Crystal; Symmetry; System; Functional; Remark; Result
an extra Na atom in hydrogenated amorphous silicon carbonitride (SiCN:H) with 21% H; -; Fermi level at mid-gap; PBEsol on r²SCAN geometries; "not checked against measurements; the glass is a bond-switching model; the cell was lower at charge 0, which isn't counted; the guest binds to a flaw of the glass in some cells"; most stable charge state 1 e
AlSb (aluminium antimonide); F-43m; Al-site Be (Be_Al), defect charge -1, carrier-phonon scattering not included; HSE06 (partly with r²SCAN force constants) + T-matrix and Boltzmann transport; "the same calculation in r2SCAN missed its lab check on dopants that give free carriers; the defect's scattering is probably a little low"; "lattice thermal conductivity at 300 K (1e17 defects/cm³) 68.6 W/(m K); lattice thermal conductivity at 300 K (1e18 defects/cm³) 68.2 W/(m K); lattice thermal conductivity at 300 K (1e19 defects/cm³) 65.1 W/(m K); lattice thermal conductivity at 300 K (1e20 defects/cm³) 49.6 W/(m K); lattice thermal conductivity at 300 K (1e21 defects/cm³) 26.4 W/(m K)"